Calculated properties

We ran PBEsol on BaB2C4 in No. 40 and found that its PBEsol orientation-averaged coefficient of linear thermal expansion α at room temperature in the full quasiharmonic approximation is 4.0 ppm/K, its degree of compensation of positive thermal expansion by NTE modes at room temperature, calculated with PBEsol is 1 % and its PBEsol thermal pressure coefficient between 300 and 1000 K is 1.67 MPa/K.
When Pd3Cd4Ga in No. 140 is calculated with PBEsol, the PBEsol orientation-averaged coefficient of linear thermal expansion α at room temperature in the full quasiharmonic approximation is 18.4 ppm/K and the absolute ratio of negative- to positive-Grüneisen mode contributions to thermal expansion at room temperature (PBEsol) is 0.0 %.